Simulation summary

Compound, Space group, System, Method, Result
MgSO4, I-4, uniaxial [001] strain of -1%, r²SCAN, "total energy per atom referenced to zero strain 0.125 meV per atom; σ (uniaxial, tension positive) -0.161 GPa"
Mg2ZnN2 (magnesium zinc nitride), I4/mmm, -3.6% (100) biaxial strain, GGA-PBEsol, total energy per atom referenced to zero strain 36.77 meV per atom; mean biaxial stress (tension positive) -14.12 GPa
rhombohedral perovskite KNbO3, -, +1% (0001) biaxial strain, SevenNet-0+D3(BJ) (machine-learned potential), total energy per atom referenced to zero strain 2.109 meV per atom; mean biaxial stress (tension positive) 2.504 GPa
Ta2O5, Cmmm, +1.2% biaxial strain in the (100) plane, r²SCAN+rVV10, total energy per atom referenced to zero strain 6.212 meV per atom; mean biaxial stress (tension positive) 5.946 GPa
SrCaS2 (strontium calcium sulfide), R-3m, "(10-10) in-plane biaxial strain of +3%, no out-of-plane cell relaxation", r²SCAN, total energy per atom referenced to zero strain 17.48 meV per atom; mean biaxial stress (tension positive) 3.572 GPa
Ta2W2MoN5 (tantalum tungsten molybdenum nitride), P3m1, "+2.4% [0001] uniaxial strain, lateral dimensions fixed", PET-OMat-S (machine-learned potential), "total energy per atom referenced to zero strain 10.53 meV per atom; σ (uniaxial, tension positive) 12.75 GPa"
InAl4P4As, R3m, uniaxial [1-100] strain of -1%, MACE-MPA-0 (machine-learned potential), "total energy per atom referenced to zero strain 0.756 meV per atom; σ (uniaxial, tension positive) -1.079 GPa"
BaLaAgS3 (barium lanthanum silver sulfide), Cmcm, uniaxial [001] strain of +3%, r²SCAN, "total energy per atom referenced to zero strain 5.064 meV per atom; σ (uniaxial, tension positive) 1.993 GPa"